[r²SCAN+D3(BJ)] tetragonal La8Sb5Te (I-4), neutral antimony monovacancy (V_Sb) (site 2 of 2), 28-atom supercell, elemental reference states: formation energy = 4.30 eV
[r2SCAN meta-GGA] triclinic SrLaO (P-1), neutral strontium monovacancy (V_Sr) (12-fold site), 36 atoms per supercell: density of states within about 0.4 eV of the Fermi level = 0.882 states/eV per atom
[SevenNet-0 (machine-learned potential)] (001) monoclinic Y2OS2 surface (P2_1/c), 13.4-Å-thick slab: surface energy = 0.75 J/m²
[DFT-LDA] (001) tetragonal IrNiSi surface (P4/nmm), 11.9-Å-thick slab: work function = 5.47 eV
[DFT (PBEsol)] cubic CrAg3Se4 (P-43m), cadmium incorporated on the silver sublattice (Cd_Ag), 1/12 substitution: density of states within about 0.4 eV of the Fermi level = 0.406 states/eV per atom, spin polarisation near the Fermi level = 60.32 %, net spin moment of the cell = 5.09 μB, largest spin moment on one atom = 1.776 μB
[rMS-RPBEl] cubic Nb6MnAl (Pm-3), neutral aluminum-on-niobium antisite (Al_Nb), 32 atoms per supercell: density of states within about 0.4 eV of the Fermi level = 0.828 states/eV per atom, spin polarisation near the Fermi level = -4.70 %, net spin moment of the cell = 3.122 μB
[HSE06 hybrid DFT] tetragonal Sr2AgAuBi2 (P-4m2): volume = 30.5 Å³ per atom
[HSE06 hybrid DFT] (101) tetragonal BaPbCl4 surface (P4/mmm), 16.3-Å-thick slab: mean distance to the nearest neighbour = 3.039 Å, distance between the film's outermost nuclei = 14.57 Å, shortest distance between two atoms = 2.927 Å
[DFT (PBEsol)] monoclinic ZrMoWO8 (Cm) (remark: doubtful): hole mass (harmonic mean over directions) = 1.967 m_e
[BLYP] monoclinic Mg3Zn4S7 (Cm), neutral zinc monovacancy (V_Zn) (site 3 of 4), 42 atoms per supercell (remark: doubtful: the moment doesn't fit the electron count, so bands are partly filled on this k-mesh): computed widest gap near the Fermi level = 2.505 eV, computed gap between filled and empty levels = 0.000 eV
[TM] (100) tetragonal Y2Rh2Au surface (P4/mbm), 10.7-Å-thick slab (remark: doubtful: it includes the strain energy of another functional's geometry): surface energy = 1.78 J/m²
[HLE17] tetragonal zinc gallium selenide (P-42m): computed widest gap near the Fermi level = 1.714 eV, computed gap between filled and empty levels = 1.714 eV; vs observed: ZnGa2Se4 (phase not stated): band gap 2.2 eV (298 K, approximate; structure uncertain)
[r2SCAN meta-GGA] (001) orthorhombic LaNiAu2 surface (Cmcm), 15.0-Å-thick slab: surface energy = 1.23 J/m²
[PET-OMat-S (machine-learned potential)] monoclinic TlHfS2F (P2_1/m), neutral hafnium monovacancy (V_Hf), 30-atom supercell, elemental reference states: formation energy = 9.23 eV
[rMS-RPBEl] Nb2AsP (Imm2), (010) surface, 10.2 Å film: density of states within about 0.2 eV of the Fermi level = 0.579 states/eV per atom
[HSE06 hybrid DFT] trigonal NaBaGaF6 (P312), neutral copper interstitial (Cu_i), 27-atom supercell, elemental reference states: formation energy = 3.08 eV